Calculated properties

With r²SCAN+rVV10, we obtain for a surface O atom (bonded to H, and to Ti of the adsorbate; accepting an H bond from O; 0.8 Å above the adsorbate-free surface's top heavy atom) beside reacted Ti(OMe)4 (turned into C4H13O5Ti (with OH from the slab, on Si)) on (OH + H)/Si(100)-(2×1) (one pair per dimer, all OH on one side of the row) (coverage 0.85 per nm²) (remark: the surface is metastable, as it has a lower form; other products may be lower) a bond length O-H of 0.96 Å, a bond length O-Ti (to the adsorbate) of 1.93 Å and a hydrogen-bond length from H to its acceptor (accepted from O) of 1.84 Å.
With r²SCAN+rVV10, we obtain for a surface O atom (bonded to H and 2 Hf; 0.2 Å below the adsorbate-free surface's top heavy atom) beside reacted HCl (split into Cl (on Hf) and H (on O)) on fluorinated monoclinic HfO2(001), with 7.6 bridging F per nm² (coverage 0.95 per nm²) (remark: one of several forms of this termination; the surface is metastable, as it has a lower form; other products may be lower) a bond length O-H of 0.97 Å, a shortest bond length O-Hf of 2.08 Å and a longest bond length O-Hf of 2.12 Å.
Calculations on an O atom (bonded to H and O, and to Ti of the surface; donating an H bond to O) of intact adsorbed H2O2 on bare (101) surface of anatase TiO2 (coverage 0.86 per nm²) with r²SCAN+rVV10 yield a bond length O-H of 0.98 Å, a bond length O-O of 1.44 Å, a bond length O-Ti (to the surface) of 2.25 Å, a hydrogen-bond length from H to its acceptor (donated to O) of 2.17 Å and a height above the adsorbate-free surface's top heavy atom of 1.2 Å.
With r²SCAN+rVV10, we obtain for an O atom (in a molecule with no bond to the surface; bonded to H and C; accepting an H bond from N, donating an H bond to N) of intact adsorbed acetic acid on NH2/NH-terminated a-Si3N4 (4.3 NH2 nm⁻², 4.3 NH nm⁻²) (coverage 0.86 per nm²) (remark: one small patch, and a learned potential made the glass; the surface is metastable, as it has a lower form) a bond length O-H of 1.05 Å, a bond length O-C of 1.32 Å, a hydrogen-bond length from H to its acceptor (accepted from N) of 2.23 Å, a hydrogen-bond length from H to its acceptor (donated to N) of 1.56 Å and a height above the adsorbate-free surface's top heavy atom of 0.0 Å.
With r²SCAN+rVV10, we obtain for an O atom (bonded to H and C, and to Al of the surface; accepting an H bond from O, donating an H bond to O) of intact adsorbed EtOH on hydroxylated α-Al2O3(1-102), with 4.1 terminal OH and 4.1 bridging OH per nm² (coverage 0.82 per nm²) a bond length O-H of 1.02 Å, a bond length O-C of 1.46 Å, a bond length O-Al (to the surface) of 1.93 Å, a hydrogen-bond length from H to its acceptor (accepted from O) of 2.25 Å, a hydrogen-bond length from H to its acceptor (donated to O) of 1.55 Å and a height above the adsorbate-free surface's top heavy atom of 0.2 Å.
Calculations on a surface O atom (bonded to H and Zn, and to C of the adsorbate; donating an H bond to O; 0.7 Å above the adsorbate-free surface's top heavy atom) beside intact adsorbed C2H4 on hydroxylated wurtzite ZnO(0001) (5.6 bridging OH/nm²) (coverage 0.92 per nm²) with r²SCAN+rVV10 (remark: the slab has an unscreened polarization field; a bond of the surface opens) yield a bond length O-H of 1.04 Å, a bond length O-Zn of 2.03 Å, a bond length O-C (to the adsorbate) of 1.45 Å and a hydrogen-bond length from H to its acceptor (donated to O) of 1.51 Å.
Calculations on an O atom (in C4H10O3P; bonded to H and P) of reacted BuPO3H2 (split into C4H10O3P (on Ti) and H (on Ti)) on pristine TiN (100) facet (coverage 0.56 per nm²) with r²SCAN+rVV10 (remark: other products may be lower) yield a bond length O-H of 1.05 Å, a bond length O-P of 1.57 Å and a height above the adsorbate-free surface's top heavy atom of 3.0 Å.
Calculations on a surface O atom (bonded to H and In, and to In of the adsorbate; 0.8 Å above the adsorbate-free surface's top heavy atom) beside the adsorbed product of the step O-InMe2* + H2O → O-InMe(OH)* + CH4 (earlier: InMe3 binds at O-H and loses Me as CH4) on hydroxylated bixbyite In2O3(111), with 3.4 bridging OH per nm² (coverage 0.56 per nm²) with r²SCAN+rVV10 (remark: the product may have lower forms) yield a bond length O-H of 0.97 Å, a bond length O-In of 2.20 Å and a bond length O-In (to the adsorbate) of 2.15 Å.
With r²SCAN+rVV10, we obtain for a surface O atom (bonded to H and Zr, and to Hf of the adsorbate; 0.1 Å below the adsorbate-free surface's top heavy atom; one of 2 alike) beside the adsorbed product of the step O-H* + Hf(NEtMe)4 → O-Hf(NEtMe)3* + HNEtMe on hydroxylated monoclinic ZrO2(-111), with 2.3 terminal OH, 2.3 bridging OH and 2.3 H2O per nm² (coverage 0.75 per nm²) (remark: the product may have lower forms) a bond length O-H of 0.96 Å, a bond length O-Zr of 2.15 Å and a bond length O-Hf (to the adsorbate) of 2.14 Å.
With r²SCAN+rVV10, we obtain for a surface O atom (bonded to H and 2 La, and to Ti of the adsorbate; 0.1 Å above the adsorbate-free surface's top heavy atom) beside the adsorbed product of the step O-Ti(NMe2)3* + H2O → O-Ti(NMe2)2(OH)* + HNMe2 (earlier: Ti(NMe2)4 binds at O-H and loses NMe2 as HNMe2) on hydroxylated (0001) surface of hexagonal La2O3 with 10.0 OH groups per nm² (coverage 0.83 per nm²) (remark: one of several forms of this termination; the surface is metastable, as it has a lower form; the product may have lower forms) a bond length O-H of 0.96 Å, a shortest bond length O-La of 2.55 Å, a longest bond length O-La of 2.64 Å and a bond length O-Ti (to the adsorbate) of 2.11 Å.